Computed values

## Ge dangling bond with three Ge back-bonds in the near-interface region of Ge(001) covered by HfO<sub>2</sub>, 0.7 Å into the Ge from interface 2, the lower (001) face of Ge against HfO2, total charge 0, reaction: Ge-H + H′2 → Ge-H′ + HH′
DFT (r2SCAN) results
remark: one path at one site in one model; an end point may not be fully relaxed; not checked against measurements
energy of the final state relative to the neutral passivated site alone and H2 in the gas: 0.03 eV

## near-interface Ga dangling bond backed by three N, SiO<sub>2</sub> on the polar faces of GaN, 0.7 Å into the GaN from interface 1, the Ga face, (0001), of GaN against SiO2, total charge 0, reaction: among the atoms of Ga-H + H′2, a step that breaks Ga-O, Ga-H and H-H and forms Ga-H and H-H
HISS results
remark: one path at one site in one model; the products have a lower arrangement; not checked against measurements
energy of the final state relative to the neutral passivated site alone and H2 in the gas: 0.54 eV

## dangling bond on an As atom bonded to two Ga and one As, near the interface of Al<sub>2</sub>O<sub>3</sub> deposited on the As-terminated GaAs(001) surface, 1.6 Å into the GaAs from interface 2, the lower As-terminated (001) face of GaAs against Al2O3, total charge 0, reaction: As-H + H′2 → As-H′ + HH′
DFT (r2SCAN) results
remark: one path at one site in one model; an end point may not be fully relaxed; the path dips below its end; not checked against measurements
energy of the final state relative to the neutral passivated site alone and H2 in the gas: 0.24 eV